LAK on r²SCAN geometries run on amorphous Ga-Zn oxide (Ga:Zn = 1:2), Zn atom (bonded to 4 O; 3.33 Å from the defect) at an O vacancy (charge +2; the missing O was bonded to 3 Zn; nearest metals Zn at 2.1 Å, Zn at 2.7 Å, Zn at 2.7 Å, Ga at 3.2 Å and Zn at 3.3 Å) (remark: such values missed their lab check; a learned potential made the glass; includes a lasting rearrangement of the glass) finished: ⁶⁷Zn quadrupolar coupling constant C_Q = 21.2 MHz
r²SCAN with semicore states run on a-In-Zn-O (cation ratio In:Zn = 1:2), Zn atom (bonded to 5 O at 1.89 to 2.25 Å), quenched structure 4, no defects (remark: such values missed their lab check; a learned potential made the glass) finished: ⁶⁷Zn quadrupolar coupling constant C_Q = -31.7 MHz
r²SCAN run on amorphous Ga-Zn oxide (Ga:Zn = 1:5), Zn atom (bonded to 4 O; 2.88 Å from the defect) at interstitial H (charge +1; as a hydroxyl; nearest metals Zn at 2.4 Å, Zn at 2.5 Å, Zn at 2.5 Å, Zn at 2.6 Å and Zn at 2.6 Å) (remark: such values missed their lab check; a learned potential made the glass) finished: ⁶⁷Zn quadrupolar coupling constant C_Q = 14.8 MHz, η_Q = 0.63